Relaxed structures from a DFT study of Ga on P's site in InP (F-43m)

They can include metastable forms and reference structures, such as a clean host or a free molecule. Learned potentials proposed many of the starting structures, and made any amorphous part.

A periodic cell (GaIn128P127, charge -1, net moment 1 μB), relaxed in r2SCAN:
256
Lattice="-11.8135 11.8135 11.8135 11.8135 -11.8135 11.8135 11.8135 11.8135 -11.8135" pbc="T T T"
In 8.863 11.815 -8.854
In 11.836 8.864 -8.837
P 7.388 7.385 -7.382
P 13.306 7.38 -7.368
P 10.346 10.343 -7.377
P 7.379 13.289 -7.381
In 5.908 5.909 -5.908
In 11.82 5.9 -5.902
In 8.866 8.862 -5.907
In 8.856 14.766 -5.908
P 7.382 4.433 -4.429
P 4.43 7.383 -4.43
P 10.343 7.383 -4.43
P 7.382 10.333 -4.431
P 4.43 13.29 -4.43
P 10.328 13.289 -4.43
In 5.904 2.956 -2.953
In 2.952 5.909 -2.952
In 8.866 5.904 -2.954
In 14.774 5.898 -2.96
In 5.908 8.857 -2.952
In 11.82 8.866 -2.959
In 2.956 11.81 -2.953
In 8.857 11.811 -2.956
In 5.907 14.77 -2.956
In 2.952 17.723 -2.952
P 7.379 1.477 -1.479
P 4.43 4.434 -1.477
P 10.346 4.423 -1.484
P 16.244 4.418 -1.482
P 7.388 7.381 -1.479
P 13.306 7.387 -1.493
P 4.43 10.332 -1.477
P 10.341 10.34 -1.482
P 1.481 13.289 -1.479
P 7.381 13.291 -1.481
P 4.431 16.247 -1.478
P 1.478 19.198 -1.472
In 0.006 0.002 0.003
In 17.715 -0.006 0.006
In 14.767 2.936 -0.008
In 20.671 2.947 -0.002
In 2.952 2.953 -0.004
In 8.863 2.951 -0.006
In 5.908 5.91 0.004
In 11.837 5.902 -0.023
In 17.715 5.9 -0.007
In 2.951 8.856 0.004
In 8.865 8.862 -0.005
In 5.908 11.813 -0.004
In 2.955 14.768 -0.003
In 8.854 14.764 0.003
In 0.005 17.717 0.005
In 5.907 17.718 0.006
P 10.373 7.388 1.44
P 1.484 -1.47 1.486
P 7.378 -1.473 1.481
P 13.286 -1.474 1.487
P 19.205 -1.475 1.486
P -1.475 1.477 1.478
P 4.43 1.475 1.468
P 10.338 1.476 1.475
P 16.244 1.477 1.485
P 1.473 4.426 1.466
P 7.391 4.427 1.467
P 13.297 4.423 1.467
P 19.192 4.426 1.472
P 4.43 7.383 1.477
P 1.468 10.339 1.467
P 7.387 10.34 1.466
P 4.429 13.291 1.468
P 10.335 13.29 1.478
P 1.481 16.24 1.481
P 7.376 16.236 1.486
P -1.441 19.192 1.512
In 5.902 2.958 2.947
In 8.906 5.904 2.907
In 14.767 5.904 2.947
In -0.046 8.862 2.908
In 11.819 8.862 2.948
In 2.958 11.808 2.946
In 11.808 -2.951 2.958
In 5.902 -2.948 2.96
In 2.954 0.017 2.961
In 8.858 0.005 2.955
In 14.765 0 2.957
In 0 2.957 2.954
In 11.819 2.951 2.95
In 17.718 2.955 2.956
In 2.952 5.897 2.954
In 5.908 8.869 2.954
In 8.859 11.809 2.954
In 5.906 14.749 2.961
In 0.002 14.761 2.955
In -2.948 17.717 2.958
In 2.958 17.714 2.96
P 7.367 -4.427 4.446
P 13.285 -4.432 4.432
P 4.43 -1.465 4.435
P 10.332 -1.473 4.435
P 16.243 -1.481 4.43
P 1.487 1.5 4.44
P 7.386 1.486 4.427
P 13.292 1.477 4.434
P -1.488 4.426 4.426
P 4.456 4.444 4.421
P 10.346 4.427 4.422
P 16.243 4.433 4.431
P 1.397 7.365 4.351
P 7.463 7.401 4.35
P 13.292 7.381 4.425
P -1.486 10.339 4.422
P 4.404 10.322 4.42
P 10.348 10.34 4.426
P -4.433 13.289 4.434
P 1.474 13.28 4.427
P 7.373 13.266 4.44
P -1.473 16.24 4.435
P 4.429 16.231 4.435
In 14.766 -2.957 5.905
In 2.96 -2.945 5.913
In 8.853 -2.948 5.912
In 0.007 0.017 5.907
In 5.904 0.021 5.909
In 11.816 -0.002 5.909
In 17.718 -0.004 5.906
In 2.962 3.003 5.916
In 8.866 2.958 5.911
In 14.766 2.956 5.909
In -5.906 5.909 5.905
In 0 5.897 5.905
In 11.809 5.91 5.905
In 5.96 6.002 5.854
In 2.901 8.766 5.853
In -2.95 8.856 5.905
In 8.86 8.869 5.905
In 14.765 8.857 5.905
In -5.906 11.81 5.909
In -0.007 11.808 5.911
In 5.897 11.763 5.916
In 2.955 14.745 5.909
In 8.852 14.749 5.907
In -2.956 14.768 5.909
In 5.9 17.711 5.913
P 13.291 -7.38 7.382
P 4.43 -4.43 7.383
P 10.331 -4.43 7.383
P 1.481 -1.465 7.384
P 7.378 -1.465 7.383
P 13.291 -1.481 7.384
P 4.43 1.499 7.383
P 10.345 1.475 7.383
P -4.43 4.434 7.383
P 1.467 4.444 7.41
P 7.392 4.444 7.357
P 13.29 4.434 7.383
P -7.384 7.383 7.383
P -1.476 7.383 7.383
Ga 4.429 7.383 7.384
P 10.336 7.383 7.383
P -4.43 10.332 7.383
P 1.467 10.322 7.357
P 7.393 10.322 7.409
P 13.29 10.332 7.383
P -7.384 13.29 7.383
P -1.486 13.291 7.383
P 4.43 13.267 7.383
P 1.481 16.231 7.383
P 7.378 16.231 7.384
In 11.816 -8.859 8.858
In 8.853 -5.913 8.855
In 11.807 -2.952 8.86
In 5.9 -2.945 8.853
In 2.955 0.021 8.858
In 8.852 0.017 8.859
In -0.007 2.958 8.855
In 5.897 3.003 8.851
In 11.817 2.953 8.861
In -2.95 5.91 8.862
In 8.859 5.897 8.861
In 2.9 6.001 8.914
In 5.96 8.766 8.913
In -5.906 8.857 8.861
In 0 8.869 8.861
In 11.809 8.856 8.862
In -2.958 11.813 8.861
In 2.962 11.763 8.851
In 8.867 11.808 8.855
In 0.007 14.749 8.859
In 5.904 14.745 8.858
P 10.332 -7.387 10.332
P 7.368 -4.434 10.321
P 13.285 -4.429 10.335
P 4.43 -1.465 10.332
P 10.327 -1.47 10.33
P 1.473 1.486 10.34
P 7.373 1.5 10.326
P -1.486 4.427 10.345
P 4.403 4.444 10.346
P 10.347 4.426 10.34
P -4.432 7.381 10.341
P -7.384 10.333 10.335
P -1.488 10.34 10.34
P 4.456 10.322 10.346
P 10.346 10.339 10.345
P -10.335 13.289 10.332
P 1.487 13.266 10.326
P 7.386 13.28 10.34
P 1.397 7.401 10.416
P 7.462 7.365 10.416
In 11.808 -5.91 11.808
In 2.958 -2.948 11.807
In 8.837 -2.95 11.79
In 0.002 0.005 11.811
In 5.906 0.017 11.806
In 11.811 0.002 11.807
In 2.958 2.958 11.82
In 8.859 2.957 11.813
In 5.908 5.897 11.813
In -8.86 8.862 11.82
In -2.959 8.862 11.819
In 2.952 8.869 11.813
In -5.909 11.812 11.811
In 0 11.809 11.813
In -0.046 5.904 11.859
In 8.905 8.862 11.859
P 4.43 -4.43 13.284
P 10.301 -4.435 13.254
P 1.481 -1.474 13.286
P 7.376 -1.47 13.28
P 4.429 1.475 13.299
P 10.335 1.477 13.288
P 1.468 4.427 13.299
P 7.387 4.426 13.301
P -7.384 7.383 13.296
P -1.513 7.388 13.326
P 4.43 7.383 13.289
In 8.855 -5.91 14.761
In 5.907 -2.952 14.76
In 2.956 -0.002 14.769
In 8.854 0.002 14.764
In -0.003 2.951 14.773
In 5.908 2.953 14.771
In -2.977 5.902 14.79
In 2.951 5.91 14.763
In 5.908 8.856 14.763
P 7.382 -4.429 16.239
P 4.431 -1.481 16.245
P 1.481 1.477 16.246
P 4.43 4.434 16.243
P -1.487 4.423 16.25
In 0.004 0 17.719
In 2.956 2.956 17.72
In -0.007 5.904 17.72
P -1.468 1.477 19.197
In 2.953 -0.004 20.671
